Calculated properties

Ti₂Ta₃V₃O₁₆ (P1, triclinic) was studied in r²SCAN (remark: without LO-TO splitting), where its top zone-centre optical mode equals 850 1/cm.
cupric chromate (CuCrO₄) (Cmcm, orthorhombic) was studied in r²SCAN+U (remark: without LO-TO splitting), where its top zone-centre optical mode equals 1026 1/cm.
BSO4F (P3) was studied in r²SCAN (remark: without LO-TO splitting), where its top zone-centre optical mode equals 1417 1/cm.
Within HSE06, Hg2Ta2O7 (Fd-3m) (remark: without LO-TO splitting) is found to have a top zone-centre optical mode of 917 1/cm.
Within HSE06, CsTl₄Al₅Ge₅O₂₀ (P4̄, tetragonal) (remark: without LO-TO splitting) is found to have a top zone-centre optical mode of 974 1/cm.
Al₇Si₂P₇ (R3m, rhombohedral) was studied in r²SCAN (remark: without LO-TO splitting), where its top zone-centre optical mode equals 482 1/cm.
zinc orthosilicate (Zn₂SiO₄) (Pnma, orthorhombic) was studied in r²SCAN (remark: without LO-TO splitting), where its top zone-centre optical mode equals 955 1/cm.
Ba₃SiO (P6₃/m, hexagonal) was studied in r²SCAN (remark: without LO-TO splitting), where its top zone-centre optical mode equals 368 1/cm.
Sr₃Hf₂O₇ (Cmc2₁, orthorhombic) was studied in r²SCAN (remark: without LO-TO splitting), where its top zone-centre optical mode equals 808 1/cm.
K₂HfO₃ (Pmc2₁, orthorhombic) was studied in r²SCAN0 (remark: without LO-TO splitting), where its top zone-centre optical mode equals 800 1/cm.
NaScTi₁₅O₃₂ (Pmm2, orthorhombic) was studied in B3LYP (remark: without LO-TO splitting), where its top zone-centre optical mode equals 800 1/cm.
Within r²SCAN, B₂P₂O₇F₂ (P1̄, triclinic) (remark: without LO-TO splitting) is found to have a top zone-centre optical mode of 1216 1/cm.
Li₂MgHfNb₂W₃O₁₈ (P1, triclinic) was studied in r²SCAN (remark: without LO-TO splitting), where its top zone-centre optical mode equals 965 1/cm.
Within HSEsol, Tl₂Hg₄GaCl₉ (P1̄, triclinic) (remark: without LO-TO splitting) is found to have a top zone-centre optical mode of 401 1/cm.
TiTaO₃N (P2₁, monoclinic) was studied in r²SCANh (remark: without LO-TO splitting), where its top zone-centre optical mode equals 852 1/cm.
CaOs2O6 (P-31m) was studied in r²SCAN (remark: without LO-TO splitting), where its top zone-centre optical mode equals 652 1/cm.
NaLiAlBTe4 (I-4) was studied in B3LYP (remark: without LO-TO splitting), where its top zone-centre optical mode equals 494 1/cm.
FeTi₆SbO₁₆ (Pmmm, orthorhombic) was studied in r²SCAN+U (remark: without LO-TO splitting), where its top zone-centre optical mode equals 804 1/cm.
Within r²SCAN, MnSi₄P₅ (P1, triclinic) (remark: without LO-TO splitting) is found to have a top zone-centre optical mode of 529 1/cm.
Within r²SCAN+U, tungstia (WO₃) (P2₁/c, monoclinic) (remark: without LO-TO splitting) is found to have a top zone-centre optical mode of 1072 1/cm.
Within HSE06, ZnTaNbO₆ (P2₁2₁2, orthorhombic) (remark: without LO-TO splitting) is found to have a top zone-centre optical mode of 914 1/cm.
Within r²SCAN0, CsAlO2 (Fd-3m) (remark: without LO-TO splitting) is found to have a top zone-centre optical mode of 926 1/cm.
Within r²SCAN, LiTaWO₆ (R3, rhombohedral) (remark: without LO-TO splitting) is found to have a top zone-centre optical mode of 989 1/cm.
BaY₂S₄ (Pnma, orthorhombic) was studied in HSEsol (remark: without LO-TO splitting), where its top zone-centre optical mode equals 339 1/cm.
Within r²SCAN+rVV10, SrTh₂B₂O₈ (R3̄m, rhombohedral) (remark: without LO-TO splitting) is found to have a top zone-centre optical mode of 937 1/cm.
Hf3SnO8 (P-43m) was studied in PBEsol (remark: without LO-TO splitting), where its top zone-centre optical mode equals 709 1/cm.
Within r²SCAN+U, Ba₃SrNiO₅ (P4/nmm, tetragonal) (remark: without LO-TO splitting) is found to have a top zone-centre optical mode of 517 1/cm.
Within r²SCAN+U+rVV10, Cu₂TiO₃ (Pmmn, orthorhombic) (remark: without LO-TO splitting) is found to have a top zone-centre optical mode of 854 1/cm.
Ba₃SrHf₄O₁₂ (Im3̄m, cubic) was studied in r²SCAN (remark: without LO-TO splitting), where its top zone-centre optical mode equals 800 1/cm.
Within r²SCAN+rVV10, SrSi₂O₅ (Pnma, orthorhombic) (remark: without LO-TO splitting) is found to have a top zone-centre optical mode of 1176 1/cm.
Within r²SCAN, Ca₂ScNbO₆ (P2₁/c, monoclinic) (remark: without LO-TO splitting) is found to have a top zone-centre optical mode of 793 1/cm.
Within r²SCAN+U, trirutile Ta₂VO₆ (remark: without LO-TO splitting) is found to have a top zone-centre optical mode of 850 1/cm.